Simulation summary

wurtzite AlN [P6₃mc], defect pair of a Ca-for-Al substitution and a Zn-for-Al substitution, charge 0, spin 1, about C1 symmetry, nucleus: Al with 4 N at 1.86 to 1.90 Å, 1.9 Å from the atom with the most spin, the higher in isotropic coupling's size of 2 such
functional: HSE06
remark: the isotropic part lacks core polarization
²⁷Al Fermi contact coupling A_iso: -13.8 MHz
²⁷Al anisotropic hyperfine constant b (A∥ = a + 2b): 0.38 MHz